DFT results

Task: estimate the r2SCAN ΔSCF result for substitutional Mg on the Ga site neighboring substitutional Sc on the Ga site in wurtzite gallium nitride (P6_3mc) (charge -1, atom: N with 2 Ga at 1.90 Å, 1 Mg at 2.03 Å and 1 Sc at 2.03 Å, 2.0 Å from the defect) (remark: such values missed their lab check).
Answer: N 1s binding energy shift with respect to the pristine bulk -1.37 eV, initial-state N 1s binding-energy shift with respect to the pristine crystal -1.48 eV and screening contribution to the N 1s binding-energy shift with respect to the pristine crystal 0.11 eV

Task: estimate the r2SCAN+rVV10 result for the band of the Mo-Cl stretch of Cl bonded to Mo (mixed with the Hf-O stretch of O bonded to Hf and Mo; Hf-O stretch of OH bonded to two Hf; 2 modes per cell) at the reacting site after the step O-H* + MoO2Cl2 → O-MoO2Cl* + HCl on hydroxylated monoclinic HfO2(-111) with terminal and bridging OH densities of 2.3 and 2.3 nm⁻² respectively (computational cell 1.3 nm² in area) (remark: the product may have lower forms; less sure, as it couples to atoms that were held).
Answer: assigned motion's contribution to the vibrational band 43 %

Q: What does RPBE//rev-vdW-DF2 give for the SiF2I2 adsorbate on the Si/Ti-terminated Ti5Si3(0001) facet (remark: the same calculation in rev-vdW-DF2 missed its lab check on binding energies; the program warned about an electronic state; an adsorbate has partly split)?
A: The adsorption free energy in the harmonic approximation at 200 °C and 10 Pa is 0.09 eV, the adsorption free energy in the harmonic approximation at 300 °C and 10 Pa is 0.35 eV and the adsorption free energy in the harmonic approximation at 400 °C and 10 Pa is 0.62 eV.

Task: estimate the r2SCAN on HSE06 geometries result for substitutional Fe on the Ga site neighboring substitutional In on the Ga site in monoclinic gallium oxide (charge +1, spin 2, on the Ga site with 6 O at a mean 2.00 Å and the Ga site with 6 O at a mean 2.00 Å, about C1 symmetry, nucleus: Fe with 6 O at 1.82 to 2.10 Å, part of the defect and with the most spin) (remark: the ground state is unsure).
Answer: Voronoi atomic spin population ρ 3.449 electrons

Q: What does r2SCAN give for interstitial Cd (Cd_i) diffusion in ZrC (zirconium carbide) (Fm-3m)?
A: The q_Bader(Cd) at the transition state is 0.28 e, the μ(Cd) at the transition state is 0 Bohr magnetons, the saddle-point relaxation volume is 27.9 Å^3, the shortest Cd-C interatomic distance at the saddle point is 2.01 Å and the shortest Cd-Zr interatomic distance at the saddle point is 2.33 Å.

Task: estimate the r2SCAN result for substitutional P on the Si site neighboring an interstitial H atom in ZrSiO4 (zirconium silicate) (I4_1/amd) (charge -2, C1 symmetry, atom: the defect's H, with 1 P as neighbours) (remark: the structure may be metastable in r2SCAN).
Answer: highest local vibrational mode (LVM) frequency with only this atom allowed to move 2516 cm-1, second-highest vibrational wavenumber from the single-atom partial Hessian (all other atoms frozen) 1486 cm-1 and single-atom vibrational frequency in the softest direction with all other atoms frozen 663 cm-1

Task: estimate the DD-PBE0 on HSE06 geometries result for substitutional Al on the In site neighboring substitutional Mg on the In site in bixbyite indium oxide (Ia-3) (charge 0, spin 1/2, on the In site with 6 O at a mean 2.18 Å and the In site with 6 O at a mean 2.19 Å, about C1 symmetry, nucleus: Al with 6 O at 1.92 to 2.02 Å, part of the defect, 1.97 Å from the atom with the most spin) (remark: a lower, rearranged state exists).
Answer: ²⁷Al quadrupolar coupling constant 4.51 MHz and Voronoi atomic spin population ρ -0.009 electrons

Q: What does HSE06 at r2SCAN's lattice give for substitutional Si on the Al site neighboring substitutional Te on the As site in zinc-blende aluminum arsenide (F-43m) (charge 0, C3v symmetry, local vibrational mode: the highest of 3, 2-fold degenerate, in a phonon gap) (remark: its lab check passed, but had no case like this)?
A: The harmonic mode frequency ω (64-site supercell, Brillouin zone sampled at one point) is 328 cm-1.

Task: estimate the BEEF-vdW on rev-vdW-DF2 geometries result for an ordered monolayer of the phosphonic acid C6H7O3P (R-PO(OH)2 → RPO3H* + ½ H2, R = phenyl) on clean Re(0001) (surface density 4.36 molecules per nm², 2 in each cell) (remark: not checked against measurements).
Answer: per-molecule reaction energy ΔEr (from the uncoated surface and gaseous reactant, ΔEr < 0 favorable) -1.97 eV and work function Φ of the uncoated substrate 5.23 eV

Q: What does RPBE//rev-vdW-DF2 give for the reaction Cu(hfac)* + H* → Cu* + Hhfac* on Al/Cu-terminated η2-CuAl(001) (axes b < c < a) (Hhfac: hexafluoroacetylacetone (enol), hfac: hexafluoroacetylacetonate) (remark: the saddle is only one stage's, and another may be higher; DFT didn't follow the whole path)?
A: The barrier height from the separately adsorbed reactants is 1.49 eV.

Task: estimate the r2SCAN result for a Ga atom (bonded to 5 O; 2.96 Å from the defect) at interstitial H (charge +1; as a hydroxyl; nearest metals Zn at 2.3 Å, Ga at 2.4 Å, Zn at 2.8 Å, Ga at 3.0 Å and Ga at 3.1 Å) in amorphous Ga-Zn-O with Ga:Zn = 2:1 (remark: such values missed their lab check; a learned potential made the glass).
Answer: ⁷¹Ga quadrupole coupling C_Q (eQV_zz/h) -11.2 MHz and ηQ 0.69

Q: What does DD-r2SCAN give for substitutional Ge on the Zr site neighboring substitutional Ge on the Zr site in monoclinic zirconia (ground-state configuration in each charge state) (remark: not checked against measurements)?
A: The relaxation volume of the defect with charge 0 is -3.9 Å^3, the formation energy sensitivity to equibiaxial tensile strain in the (001) plane for the defect with charge 0, ∂E_form/∂ε is 361 meV/% and the strain derivative of the defect formation energy under uniaxial tension along [100], charge state 0 is 45 meV/%.